formula & space group & system & method & result \\
\hline
cubic PbSe2 & Fd-3m & - & PET-OMat-S (machine-learned potential) & formation energy per atom -0.03 eV/atom \\
trigonal Pb3STe2 & P-3m1 & - & DFT-r2SCAN & V/N 31.9 Å3/atom \\
CdHg3Se2STe & Cm & - & PET-OMAD-S (machine-learned potential) & formation energy per atom -0.25 eV/atom \\
hexagonal GaPt2Al4Ge & P-6m2 & - & BLYP & DOS within ~0.2 eV of E_F 0.269 states/eV per atom \\
Hf2ZrS2Se4 & C2/m & - & PET-OMat-S+D3(BJ) (machine-learned potential) & minimum optical phonon frequency ω_min at the Γ point (imaginary modes negative) 56.93 1/cm \\
tetragonal Ga2Ni2Sc & I4/mmm & - & SevenNet-0 (machine-learned potential) & minimum optical phonon frequency ω_min at the Γ point (imaginary modes negative) 62.58 1/cm \\
tetragonal ZnRb2H4 & I4/mmm & - & DFT (LDA) & minimum optical phonon frequency ω_min at the Γ point (imaginary modes negative) -103.6 1/cm; mean electronic dielectric constant ε_∞ 5.072; n_∞ (orientational average) 2.252; Δn (n_e − n_o) -0.234 \\
rhombohedral SnGeBi2Te5 & R3m & +1.6% uniaxial strain parallel to [1-100] & r2SCAN+rVV10 & theoretical VBM–CBM gap 0.28 eV \\
rhombohedral Al3NiW2 & R-3m & -3% uniaxial strain parallel to [0001] & OFR2 & theoretical VBM–CBM gap 0.00 eV \\
tetragonal InCuPt2 & I4/mmm & - & DFT-PBEsol & mean ρ_0 × λ over crystal directions 10.41 10⁻¹⁶ Ω m²; resistivity–mean free path product in the basal plane 12.52 10⁻¹⁶ Ω m²; c-axis resistivity–mean free path product 7.790 10⁻¹⁶ Ω m²; Poisson's ratio (Voigt–Reuss–Hill average) 0.357; polycrystalline longitudinal sound velocity 4.255 km s⁻¹; speed of sound (shear waves, polycrystal) 2.003 km s⁻¹ \\
Ti3C2N & I4/mmm & - & r2SCAN+rVV10+SOC & DOS within ~0.2 eV of E_F 0.248 states/eV per atom \\
monoclinic CsHSe & P2_1/m & - & AM05 & theoretical VBM–CBM gap 2.70 eV \\